Computed values

MACE-MPA-0 (machine-learned potential) gives Ge substituting for Si in Mn2CoSi in Pmmm (1 in 8) a substitution energy of 0.99 eV. LDA gives TaV<sub>3</sub>Te<sub>8</sub> in No. 187 a density of states within about 0.4 eV of the Fermi energy of 0.671 states/eV per atom, a spin polarization near E<sub>F</sub> of -12.30 % and a maximum local spin moment of 1.088 μB. HSE gives the (11-20) surface plane of Hf<sub>4</sub>GaGeC<sub>2</sub> in No. 187 (slab thickness = 4.9 Å) a density of states within about 0.2 eV of the Fermi energy of 0.535 states/eV per atom. HISS predicts that indium at the scandium position (InSc) in Y<sub>4</sub>ScS<sub>4</sub> in No. 87 (substitution level 1/4) has a density of states within about 0.4 eV of the Fermi energy of 0.419 states/eV per atom.